{"compound": "ordered Sr0.5Ca0.5Al2", "space_group": "F-43m, no. 216", "method": "r2SCAN", "bulk modulus [GPa]": 56}
{"compound": "monoclinic bismuth manganite", "space_group": "C2/c, no. 15", "method": "r2SCAN+U (on a learned potential's structures, which DFT didn't relax again where its forces were small, with any size correction from that potential's own relaxations)", "diffusion barrier of interstitial copper along the most favourable path [eV]": 0.925}
{"compound": "Ag2ZnIn2S5", "space_group": "Cm, no. 8", "method": "HSE06", "calculated E_g (direct) [eV]": 1.24, "calculated band gap with SOC [eV]": 1.24}
{"compound": "2H-CuFeO2", "space_group": "P63/mmc", "method": "r2SCAN+U", "elongation of the Wulff shape": 1.904, "equilibrium morphology flatness": 1, "Wulff area ratio A_{hkl}/A_total for the dominant form [%]": 65, "Wulff-averaged surface energy [J/m2]": 1.01, "nanoparticle formation energy (size 5 nm) [eV/atom]": -1.175, "equilibrium morphology sphericity": 0.88}
{"compound": "HfTaSe4", "space_group": "C2/m", "system": "(100) surface", "method": "r2SCAN", "surface energy σ [J/m2]": 0.0}
{"compound": "TiFe6Ga6", "space_group": "Immm, no. 71", "method": "r2SCAN", "net spin moment [μ_B/atom]": 1.1}
{"compound": "Bi2MgTe4", "space_group": "R-3m, no. 166", "method": "vdW-DF-cx", "ΔE_vac across an isolated layer [eV]": 0.00}
{"compound": "HfTi2C", "space_group": "Cmmm", "system": "(130) surface", "method": "r2SCAN", "vacuum work function [eV]": 4.2}
{"compound": "LaMg7", "space_group": "Immm, no. 71", "method": "r2SCAN+rVV10", "formation enthalpy [eV/atom]": 0.0}
{"compound": "Sc2IrAg", "space_group": "Fm-3m, no. 225", "method": "r2SCAN+rVV10", "net spin moment [μ_B/atom]": 0.0}
{"compound": "Mn16TiSi15O48", "space_group": "P1", "system": "(-111) surface", "method": "r2SCAN+U", "surface energy σ [J/m2]": 0.9}
{"compound": "Hf2IrAl8", "space_group": "P4/mmm", "method": "r2SCAN", "density ρ [g/cm3]": 6.87, "energy relative to competing phases [meV per atom]": 30, "E_coh [eV/atom]": 4.96, "DOS at the Fermi level [per eV per atom]": 0.33}
{"compound": "Mg4PtAl3Cr4S16", "space_group": "P2/m, no. 10", "method": "HSE06", "volume per atom [Å3/atom]": 19}
{"compound": "Sr3In2UO9", "space_group": "P21/c, no. 14", "method": "r2SCAN", "density ρ [g/cm3]": 6.71, "energy relative to competing phases [meV per atom]": 18, "E_coh [eV/atom]": 5.59}
{"compound": "post-perovskite MgGeO3", "space_group": "Cmcm", "system": "(131) surface", "method": "r2SCAN+rVV10", "surface energy σ [J/m2]": 1.5}
{"compound": "YInTe2", "space_group": "R-3m, no. 166", "method": "HSE06", "calculated bandgap [eV]": 0.2}